compound & symmetry & case & method & remark & static dielectric constant κ & experiment \\
\hline
Ba$_2$ZrTiO$_6$ & Fm$\bar{3}$m & - & DFT (PBEsol) & doubtful & 101.5 & - \\
ZnSiO$_3$ & Imm2 & input geometry with Cm symmetry & DFT (r2SCAN) & - & 12.3 & - \\
ordered Cd$_{0.5}$Zn$_{0.5}$Te & P$\bar{4}$m2 & - & DFT (PBE) & doubtful & 12.8 & - \\
AlInO3 & R3c & - & DFT (PBEsol) & - & 13.4 & - \\
TiO2 & P3221 & - & DFT (PBE) & - & 8.5 & TiO2 (phase not stated): static permittivity 85 (at 10 GHz) \\
ordered Hf$_{0.75}$Zr$_{0.25}$O$_2$ & Amm2 & +3% strain applied along the [001] axis & DFT (PBEsol) & doubtful & 94.8 & - \\
Mg$_2$CdZn$_2$S$_5$ & Imm2 & - & DFT (r2SCAN) & - & 7.7 & - \\
ordered LiCl$_{0.5}$Br$_{0.5}$ & P3m1 & +2% (0001) biaxial strain & DFT (r2SCAN) & - & 4.8 & - \\
SnSiO4 & Cmmm & +1% uniaxial strain along [100] & DFT (PBE) & - & 13.7 & - \\
NiAs-type MgSe & P63/mmc & - & DFT (PBEsol) & - & 15.3 & - \\
CaPbTi$_2$O$_6$ & P4mm & under 7.5 GPa & DFT (PBE) & - & 343.3 & Ca0.50Pb0.50TiO3 (alloy): static permittivity 525 (298 K, approximate, ~80 nm thick polycrystalline film) \\
ordered Sc$_{0.5}$Al$_{0.5}$N & P3m1 & (0001) in-plane biaxial strain of +3%, no out-of-plane cell relaxation & DFT (PBE) & - & 13.2 & - \\
wurtzite MgTe & - & -3% (0001) biaxial strain & DFT (PBEsol) & - & 7.8 & unstrained MgTe (β, wurtzite, P63mc): static permittivity 6.1 \\
RbH$_2$PO$_3$Te & Cm & cell parameters taken from KH$_2$PO$_3$Te & DFT (PBEsol) & - & 6.5 & - \\
Cs$_2$AgYCl$_6$ & Fm$\bar{3}$m & +1% (001) biaxial strain & DFT (PBEsol) & - & 11.9 & - \\
alpha-LiAlO$_2$ & R$\bar{3}$m & +2.4% (0001) biaxial strain & DFT (PBEsol) & - & 13.0 & - \\
La$_2$O$_3$ & P$\bar{3}$m1 & cell parameters taken from Y$_2$O$_3$ & DFT (PBEsol) & - & 15.8 & La2O3 (phase not stated): static permittivity 30 (gate dielectric material) \\
CdI$_2$ & R$\bar{3}$m & - & PBE+D3(BJ) & - & 10.4 & CdI2 (phase not stated): static permittivity 5.4 (along c, infrared reflectivity) \\
ordered Al$_{0.5}$Ga$_{1.5}$O$_3$ & R3 & (0001) in-plane biaxial strain of +3%, no out-of-plane cell relaxation & DFT (PBE) & - & 18.5 & - \\
rock salt RbBr & - & - & revPBE & - & 6.7 & static permittivity 5 (rock salt) \\
Al5P4As & Imm2 & -1% uniaxial strain along [100] & DFT (PBEsol) & doubtful & 10.7 & - \\
ScYGaN3 & P3m1 & - & DFT (PBEsol) & - & 50.3 & - \\
rock salt CaSe & - & - & PBE+D3 & - & 12.0 & static permittivity 7.8 \\
cubic Rb$_2$S & - & under 6 GPa & DFT (PBE) & - & 5.1 & - \\
ordered Sn$_{0.5}$Ge$_{0.5}$O$_2$ & Cmmm & (001) in-plane biaxial strain of +2%, no out-of-plane cell relaxation & DFT (PBEsol) & doubtful & 15.0 & - \\
In$_2$GaAlO$_6$ & P$\bar{6}$m2 & -1% (11$\bar{2}$0) biaxial strain & DFT (PBEsol) & - & 11.2 & - \\
elpasolite (K$_2$NaAlF$_6$) & - & -2% (111) biaxial strain & DFT (PBEsol) & - & 6.9 & - \\
Cu$_2$InScO$_4$ & P$\bar{3}$m1 & - & DFT (PBEsol) & doubtful & 11.3 & - \\
AlB$_2$N$_3$ & P6$_3$mc & -0.5% (0001) biaxial strain & DFT-LDA & - & 8.7 & - \\
Al$_3$As$_2$Sb & I$\bar{4}$m2 & -1% (001) biaxial strain & DFT (PBE) & doubtful & 12.5 & - \\
alpha-PtO2 & P-3m1 & +2.4% biaxial strain in the (0001) plane & PBE+D3(BJ) & - & 11.9 & - \\
wurtzite MgS & P63mc & +1.6% biaxial strain in the (0001) plane & DFT (PBEsol) & - & 6.9 & unstrained MgS (rock salt, Fm-3m): static permittivity 11 \\